Simulation summary

## MoO3 (amorphous, OH: 4.1 nm⁻², Mo native oxide model) vs SiO2 (amorphous, OH: 4.1 nm⁻²), initial uptake of tricarbonyl(trimethylenemethane)ruthenium after the inhibitor 3-hexyne (100 Pa; a layer with a one-molecule gap in each cell wherever it stays), precursor pressure of 10 Pa
transition-state theory on optB88-vdW//r2SCAN+rVV10 (no better than guessing on published processes) results
remark: r2SCAN+rVV10 missed its lab check on sticking probabilities; first steps on ideal surfaces, not a film's selectivity; one patch of a glass that a learned potential made; the limits are for a further step that takes 1 s or no time; the reference surface relaxed to a lower form; the slab has a lower form; this approach missed its lab check on selectivity; uptake on oxidised Mo is rough
lower limit of log10(uptake rate on oxidized Mo / uptake rate on SiO2) at 250 °C: -8.5
lower limit of log10(uptake rate on oxidized Mo / uptake rate on SiO2) at 350 °C: -7.1
upper bound on log10(rox-Mo/r_SiO2) at 250 °C: -4.9
upper bound on log10(rox-Mo/r_SiO2) at 350 °C: -2.0